First-principles data

compound	symmetry	case	experiment	method	remark	highest optical phonon frequency at Γ [cm-1]
ordered In0.5Ga0.5P0.25As0.75	Pm, monoclinic	-	-	PBEsol	without LO-TO splitting	336
ordered InP0.75As0.25	Amm2, orthorhombic	-	-	PET-OMat-S (machine-learned potential)	without LO-TO splitting	303
ordered W0.6Mo0.4N	P-6m2, hexagonal	-	-	PET-MAD-S 1.6 (machine-learned potential)	without LO-TO splitting	531
W2CoAl5	P4/mmm, tetragonal	-	-	MACE-MPA-0 (machine-learned potential)	without LO-TO splitting	348
scandium tantalate (ScTaO4)	Cmc21, orthorhombic	-	-	MACE-MPA-0+D3(BJ) (machine-learned potential)	without LO-TO splitting	967
TiO2	P3221	-	TiO2 (rutile, P42/mnm): highest zone-centre phonon = 826 cm⁻¹ (single crystal, B2g mode)	rigid-ion Morse (force field)	without LO-TO splitting	952
hcp Ag	P63/mmc	-3% biaxial strain in the (0001) plane, other dimensions held	-	EAM (force field)	without LO-TO splitting	184
NbMo3C2N2	P3m1, trigonal	-	-	PBE	without LO-TO splitting	688